one S atom on free-standing graphene with a V6 pore whose 6 edge carbons are each capped by one H
functional: r2SCAN+rVV10
remark: a trap on the path costs more to leave
zero-point energy correction to the permeation barrier from the adsorption site: -0.01 eV

one Br atom on free-standing graphene with a divacancy whose 4 rim atoms are replaced by O
functional: r2SCAN+rVV10
remark: bonds of the sheet break open; the atom probably desorbs more easily than it passes
zero-point energy correction to the permeation barrier from the adsorption site: 0.02 eV